Simulation summary

crystal	space group	method	result
NbZnAl2	I-4m2	DFT-r2SCAN	magnetic moment 0.00 μB per atom
monoclinic IrICl2	C2/m, No. 12	derived from perturbation theory for the dielectric response (r2SCAN)	difference between the two largest principal indices 0.133
hexagonal Rb4Au3Se3Br	P-6m2, No. 187	r2SCAN+rVV10, at 0 K, by one route	spontaneous polarisation 0.0 μC/cm²
Na2Zn(N3)4	I-42m	DFT-r2SCAN	volume 19.2 Å³ per atom
orthorhombic Ti3Nb2Tc	Cmmm, No. 65	DFT-r2SCAN	volume 16.7 Å³ per atom
rhombohedral ErNb3C4	R-3m, No. 166	DFT-r2SCAN	shear modulus 188 GPa; Young's modulus 455 GPa
hexagonal YbCuGe	P6_3/mmc, No. 194	BEEF-vdW	magnetic moment 0.00 μB per atom
cubic LiMg2Zr	Fm-3m, No. 225	DFT-r2SCAN	magnetic moment 0.00 μB per atom
orthorhombic BaTa2S4	Pmc2_1, No. 26	DFT-r2SCAN	volume 22.1 Å³ per atom
YOs4P12	Im-3	DFT-r2SCAN	density 7.69 g/cm³; energy above competing phases 48 meV/atom; cohesive energy 5.20 eV/atom; states at Fermi level 0.26 per eV per atom
rhombohedral CdSnF6	R-3, No. 148	DD-r2SCANH with spin-orbit coupling	excess of the least direct gap over the band gap by DD-r2SCANH 0.00 eV
tetragonal MgOsH8	I-42m, No. 121	DFT-r2SCAN	calculated band gap 2.79 eV